* hexagonal pentatitanium trisilicide: RPBE (remark: not checked against measurements) ballistic conductance per area (across the (0001) plane) 0.388 ×10¹⁵ S/m², ballistic conductance per area (across the (10-10) plane) 0.280 ×10¹⁵ S/m², ballistic conductance per area (across the (11-20) plane) 0.277 ×10¹⁵ S/m², ballistic conductance per area (across the (10-11) plane) 0.369 ×10¹⁵ S/m², ballistic conductance per area (mean over all planes) 0.335 ×10¹⁵ S/m²
* Rh5Si3 [Pbam, No. 55], r²SCAN meta-GGA geometry, axes labelled b, a, c from longest to shortest: r²SCAN + spin-orbit coupling ballistic conductance per area (across the (001) plane) 0.408 ×10¹⁵ S/m², ballistic conductance per area (across the (100) plane) 0.411 ×10¹⁵ S/m², ballistic conductance per area (across the (010) plane) 0.284 ×10¹⁵ S/m², ballistic conductance per area (across the (110) plane) 0.381 ×10¹⁵ S/m², ballistic conductance per area (across the (101) plane) 0.408 ×10¹⁵ S/m², ballistic conductance per area (across the (011) plane) 0.399 ×10¹⁵ S/m²
* Zr3O [R-3c, No. 167], after r2SCAN structural relaxation: r2SCAN ballistic conductance per area (across the (0001) plane) 0.298 ×10¹⁵ S/m², ballistic conductance per area (across the (10-10) plane) 0.172 ×10¹⁵ S/m², ballistic conductance per area (across the (11-20) plane) 0.171 ×10¹⁵ S/m², ballistic conductance per area (across the (10-11) plane) 0.188 ×10¹⁵ S/m²
* YRh2Ge2 [I4/mmm, No. 139], after r2SCAN structural relaxation: LAK ballistic conductance per area (across the (001) plane) 0.557 ×10¹⁵ S/m², ballistic conductance per area (across the (100) plane) 0.387 ×10¹⁵ S/m², ballistic conductance per area (across the (110) plane) 0.375 ×10¹⁵ S/m², ballistic conductance per area (across the (101) plane) 0.415 ×10¹⁵ S/m², ballistic conductance per area (across the (111) plane) 0.399 ×10¹⁵ S/m²
* Li2AuGa [F-43m, No. 216]: r²SCAN + spin-orbit coupling (remark: not checked against measurements) ballistic conductance per area (across the (001) plane) 0.825 ×10¹⁵ S/m², ballistic conductance per area (across the (110) plane) 0.810 ×10¹⁵ S/m², ballistic conductance per area (across the (111) plane) 0.828 ×10¹⁵ S/m², ballistic conductance per area (mean over all planes) 0.820 ×10¹⁵ S/m²
* MnP-type MoAs [Pnma], r2SCAN structure, axes b < a < c: r2SCAN ballistic conductance per area (across the (001) plane) 0.311 ×10¹⁵ S/m², ballistic conductance per area (across the (100) plane) 0.449 ×10¹⁵ S/m², ballistic conductance per area (across the (010) plane) 0.411 ×10¹⁵ S/m², ballistic conductance per area (across the (110) plane) 0.421 ×10¹⁵ S/m², ballistic conductance per area (across the (101) plane) 0.392 ×10¹⁵ S/m², ballistic conductance per area (across the (011) plane) 0.396 ×10¹⁵ S/m²
* La3Ni3Zn [Cmcm, No. 63], r2SCAN-optimized geometry with lattice parameters a < b < c: PBEsol ballistic conductance per area (across the (111) plane) 0.426 ×10¹⁵ S/m²
* BaCd2 [Imma, No. 74], r2SCAN-optimized geometry with lattice parameters a < b < c: LAK ballistic conductance per area (across the (111) plane) 0.267 ×10¹⁵ S/m²
* HfCuSi [Pnma, No. 62], r²SCAN geometry, b < a < c setting: PBEsol ballistic conductance per area (across the (001) plane) 0.346 ×10¹⁵ S/m², ballistic conductance per area (across the (100) plane) 0.487 ×10¹⁵ S/m², ballistic conductance per area (across the (010) plane) 0.366 ×10¹⁵ S/m², ballistic conductance per area (across the (110) plane) 0.396 ×10¹⁵ S/m², ballistic conductance per area (across the (101) plane) 0.450 ×10¹⁵ S/m², ballistic conductance per area (across the (011) plane) 0.368 ×10¹⁵ S/m²
* divanadium phosphide [Pnma, No. 62], r²SCAN geometry, b < a < c setting: LAK ballistic conductance per area (across the (111) plane) 0.594 ×10¹⁵ S/m²
* Ni3Sn [Pmmn, No. 59], r2SCAN-optimized geometry with lattice parameters a < c < b: LAK ballistic conductance per area (across the (111) plane) 0.743 ×10¹⁵ S/m²
* ZrNi2Si2 [I4/mmm, No. 139]: HSE06 (remark: not checked against measurements) ballistic conductance per area (across the (001) plane) 0.909 ×10¹⁵ S/m², ballistic conductance per area (across the (100) plane) 0.692 ×10¹⁵ S/m², ballistic conductance per area (across the (110) plane) 0.666 ×10¹⁵ S/m², ballistic conductance per area (across the (101) plane) 0.735 ×10¹⁵ S/m², ballistic conductance per area (across the (111) plane) 0.677 ×10¹⁵ S/m², ballistic conductance per area (mean over all planes) 0.767 ×10¹⁵ S/m²